{"compound": "CoAl (cobalt aluminide)", "space_group": "No. 221", "system": "interstitial B atom (B_i), most stable position, B coordination: 2 Co + 4 Al", "method": "r2SCAN meta-GGA", "remark": "run without spin, though r2SCAN would give the crystal moments", "shortest B-Co distance [Å]": 1.72, "shortest B-Al distance [Å]": 2.10, "distance of B from the nearest ideal Co site [Å]": 1.41}